When Sc3CoIr2 (space group P-3m1) is calculated with r²SCAN, the field gradient Vzz (Co) is -0.56 ×10²¹ V/m², the field gradient's asymmetry (Co) is 0.13, the quadrupole coupling size (Co) is 5.68 MHz and the highest NQR line (Co) is 1.21 MHz. We ran r²SCAN on Y<sub>2</sub>ZrIr<sub>4</sub>Ga<sub>3</sub> (space group P-4m2, No. 115) and found that its field gradient Vzz (Y) is 0.91 ×10²¹ V/m², its field gradient's asymmetry (Y) is 0.29, its field gradient Vzz (Zr) is 2.86 ×10²¹ V/m², its field gradient's asymmetry (Zr) is 0.00, its quadrupole coupling size (Zr) is 12.2 MHz and its highest NQR line (Zr) is 3.65 MHz.